DFT results

Q: What does DFT (PBEsol) give for hexagonal Ni3Mn3GeP2 [P-6, no. 174] (remark: doubtful: it includes the strain energy of another functional's geometry)?
A: The enthalpy of formation is -0.50 eV per atom.

Q: What does SCAN give for delafossite TaAgN2?
A: The calculated band-gap energy is 1.10 eV.

Q: What does PBE+D3 give for tetragonal ordered Cd0.5Hg0.5Br2 [P-4m2, no. 115]?
A: The average electron effective mass is 0.29 m0.

Q: What does MACE-MPA-0 (machine-learned potential) give for FePtPdNi [Pmmm] (-3.6% biaxial strain in the (001) plane)?
A: The volume is 13.2 Å^3/atom.

Q: What does r2SCAN meta-GGA give for tetragonal Co6NbW [P4/mmm, no. 123] ((001)-plane biaxial strain: +3.6%, cell clamped out of plane)?
A: The ΔE vs. the undeformed cell is 52.37 meV atom⁻¹ and the mean in-plane stress σ_∥ (positive = tensile) is 18.88 GPa.

Task: estimate the HSE06@PBE result for monoclinic ordered AlP0.875As0.125 [Cm, no. 8] (using the Ga8P7As cell parameters).
Answer: calculated band-gap energy 1.02 eV

Task: estimate the DFT (PBEsol) result for a two-dimensional crystal of plumbous oxide (+1% in-plane biaxial strain).
Answer: ionization potential 4.62 eV

Task: estimate the LAK result for cubic ferrous telluride [F-43m, no. 216] (remark: not the ground state).
Answer: density of states within about 0.4 eV of the Fermi energy 1.173 states/eV per atom, electron spin polarization in an energy window around E_F -76.14 % and largest single-site spin moment (m_max) 3.357 Bohr magnetons
As measured, FeTe (P4/nmm) has an ordered moment of 2 μB (for Fe, approximate, slightly off-stoichiometric).

Task: estimate the GW (G0W0@PBE) result for rhombohedral Li4PCl [R-3m, no. 166] (-4.5% (0001) biaxial strain).
Answer: calculated min. direct gap 1.756 eV

Task: estimate the HSE06@PBE result for monoclinic ordered W0.5Mo0.5S1.75Se0.25 [Pm, no. 6] (-3% [010] uniaxial strain, lateral dimensions fixed).
Answer: calculated band-gap energy 1.28 eV

Task: estimate the DFT (PBEsol) result for ilmenite sodium metabismuthate [R-3, no. 148] (+5.4% shear deformation between [11-20] and [1-100]).
Answer: mean nearest-neighbour distance 2.152 angstrom, shortest Bi nearest-neighbour distance 2.097 angstrom and distance from bismuth to the furthest atom in its first coordination sphere 2.178 angstrom

Task: estimate the DFT (PBE) result for Al5As2Sb3 [R3m] (on the lattice of Ga5As2Sb3).
Answer: average electron effective mass 0.09 m0